Calculated properties

Dy6Zn23 (Fm-3m) | r²SCAN | colour CIELAB (L*) 81 | colour CIELAB (a*) 0.00 | colour CIELAB (b*) 1 | colour CIELAB (C*) 1
Rh<sub>12</sub>Si<sub>7</sub>Sr<sub>2</sub> (P-6) | r²SCAN | colour CIELAB (L*) 79 | colour CIELAB (a*) 0.00 | colour CIELAB (b*) 2 | colour CIELAB (C*) 2
Al<sub>4</sub>Au<sub>3</sub>Ca<sub>2</sub>Cu (P-4m2) | r²SCAN | colour CIELAB (L*) 84 | colour CIELAB (a*) 3 | colour CIELAB (b*) 1 | colour CIELAB (C*) 3
NiSn<sub>2</sub>Y<sub>8</sub> (C2/m) | r²SCAN | colour CIELAB (L*) 74 | colour CIELAB (a*) 2 | colour CIELAB (b*) 2 | colour CIELAB (C*) 2